1. gaseous WF6(thf)⁺, doublet, in loosely held pieces, cation of: hexafluoro(tetrahydrofuran)tungsten: ωB97X-D3(BJ) charge on the W atom from Hirshfeld population analysis (HPA) 1.01 e, minimum Hirshfeld charge on a single F atom -0.20 e, most positive F net atomic charge by Hirshfeld partitioning -0.12 e, W Hirshfeld spin population 0.00, unpaired spin population on each fluorine from Hirshfeld analysis 0.00